Simulation summary

Formula  Symmetry  Case  Theory  Remark  Result  experimental value
Ba2AuP  R3m  -  DFT (PBEsol)  without LO-TO splitting  highest zone-center phonon 202 cm⁻¹  -
Br2CsTl  R-3m, rhombohedral  neutral Cs_Tl, 28-atom supercell, referenced to the pure elements  TM  doubtful: it includes the strain energy of another functional's geometry  formation energy -2.1 eV  -
CoPd2(100) surface  C2/m, monoclinic  9.7 Å thick film  PBEsol+DMFT  -  largest lasting moment of a d shell in the paramagnet 1.848 μB; largest instantaneous moment of a d shell 2.009 μB; mass enhancement of the quasiparticles 4.070  -
orthorhombic indium(II) sulfide  Pnnm, orthorhombic  Cr_In, substitution level 1/16  DD-RSH-CAM  doubtful  theoretical widest gap near the Fermi level 1.149 eV; theoretical gap between filled and empty levels 1.149 eV  undoped InS (orthorhombic, Pnnm): band gap = 1.9 eV